First-principles data

| Compound | Case | Theory | Remark | ⁶⁷Zn quadrupolar coupling constant C_Q [MHz] |
|---|---|---|---|---|
| amorphous phase of InGaZnO4 (270 K/ps quench) | Zn atom (bonded to 4 O; 3.28 Å from the defect) at interstitial H (charge -1; as H on metal; nearest metals In at 1.8 Å, In at 2.8 Å, Zn at 3.1 Å, Ga at 3.1 Å and Zn at 3.3 Å) | LAK on r²SCAN geometries | such values missed their lab check; a learned potential made the glass; usually not the lowest form at this charge | 22.2 |